When Au$_5$Cu$_3$Sn$_8$ (C2/m, No. 12) ((001) in-plane biaxial strain of +1.5%) is calculated with PBE, the density of states within about 0.4 eV of the Fermi level is 0.372 states/eV per atom, the energy relative to the unstrained cell is 3.007 meV/atom and the mean in-plane stress, positive in tension is 1.369 GPa. When Zr$_3$SnS$_8$ (Imm2, No. 44) is calculated with GFN1-xTB (tight binding) (remark: doubtful: it relaxed to a cell whose proportions differ from the given one's by over 8%), the density of states within about 0.4 eV of the Fermi level is 0.433 states/eV per atom. We ran MS2 on TiPt7Si5Ge3 (Pm) and found that its density of states within about 0.4 eV of the Fermi level is 0.384 states/eV per atom. We ran WC on fcc cobalt metal (remark: doubtful) and found that its density of states within about 0.4 eV of the Fermi level is 2.270 states/eV per atom. We ran PBEsol on Fe4O3F5 (Amm2) (-2.25% uniaxial strain along [010], other dimensions held) (remark: doubtful) and found that its density of states within about 0.4 eV of the Fermi level is 0.392 states/eV per atom and its spin polarisation near the Fermi level is -7.34 %. When TaNbMoP$_3$ (Amm2, No. 38) is calculated with r2SCAN+rVV10, the density of states within about 0.4 eV of the Fermi level is 0.344 states/eV per atom. We ran PBEsol on TaNbC$_2$ (P3m1, No. 156) and found that its density of states within about 0.4 eV of the Fermi level is 0.423 states/eV per atom. When TaVS5 (Pmm2) (at 6 GPa) is calculated with PBE (remark: doubtful), the density of states within about 0.4 eV of the Fermi level is 0.579 states/eV per atom, the spin polarisation near the Fermi level is 33.47 % and the largest spin moment on one atom is 1.112 μB. When W3TiS4Te4 (Pm) is calculated with r2SCAN+D3(BJ), the density of states within about 0.4 eV of the Fermi level is 0.416 states/eV per atom. We ran PBEsol on Mo2RuCuAl8 (Pmm2) (+2% biaxial strain in the (001) plane) and found that its density of states within about 0.4 eV of the Fermi level is 0.483 states/eV per atom, its energy relative to the unstrained cell is 12.37 meV/atom and its mean in-plane stress, positive in tension is 5.552 GPa. When C15 Mg$_2$La is calculated with PBE, the density of states within about 0.4 eV of the Fermi level is 1.034 states/eV per atom and the energy relative to the Cmcm structure is -92.04 meV/atom. We ran PBE on Ti10Ge5Si (Amm2) (+2% biaxial strain in the (100) plane) and found that its density of states within about 0.4 eV of the Fermi level is 0.713 states/eV per atom. We ran SCAN on NbRu$_2$IrO$_8$ (Imm2, No. 44) (at 10 gigapascals) and found that its density of states within about 0.4 eV of the Fermi level is 0.438 states/eV per atom. When WCrO$_4$ (Immm, No. 71) (+1.5% [001]/[010] shear strain) is calculated with LDA, the density of states within about 0.4 eV of the Fermi level is 0.216 states/eV per atom and the largest spin moment on one atom is 2.502 μB. We ran rSCAN on WGe$_2$SiO$_8$ (Imm2, No. 44) (at 4 gigapascals) and found that its density of states within about 0.4 eV of the Fermi level is 0.168 states/eV per atom. When ScBN2 (Amm2) is calculated with LDA, the density of states within about 0.4 eV of the Fermi level is 0.192 states/eV per atom. When CoPdSi$_4$ (R$\bar{3}$m, No. 166) is calculated with PBEsol (remark: doubtful: the average over energy may be far from the value at the Fermi level itself, and can even change the other way), the density of states within about 0.4 eV of the Fermi level is 0.232 states/eV per atom. We ran RPBE on MnFePt (Fmm2, No. 42) and found that its density of states within about 0.4 eV of the Fermi level is 1.154 states/eV per atom and its largest spin moment on one atom is 2.690 μB. We ran PBEsol on Nb$_3$P (I$\bar{4}$2m, No. 121) (constrained to the Mo$_3$P lattice) and found that its density of states within about 0.4 eV of the Fermi level is 0.764 states/eV per atom. We ran TPSS on VO$_2$ (vanadium(IV) oxide) (I4/mmm, No. 139) (non-spin-polarized) and found that its density of states within about 0.4 eV of the Fermi level is 0.641 states/eV per atom. We ran PBEsol on Hf8C3N3 (C2/m) (C2/m order with 67% unlike pairs) and found that its density of states within about 0.4 eV of the Fermi level is 0.442 states/eV per atom and its energy relative to the C2/m order with 33% unlike pairs is -11.62 meV/atom. When Ir2AgCuAl12 (P3m1) (at 15 GPa) is calculated with r2SCAN, the density of states within about 0.4 eV of the Fermi level is 0.288 states/eV per atom. When Ni2Si (Pnma) (+1% uniaxial strain along [100]) is calculated with PBEsol, the density of states within about 0.4 eV of the Fermi level is 0.411 states/eV per atom, the energy relative to the unstrained cell is 0.648 meV/atom and the uniaxial stress, positive in tension is 1.583 GPa. When ThP2C (R-3m) is calculated with r2SCAN, the density of states within about 0.4 eV of the Fermi level is 0.440 states/eV per atom.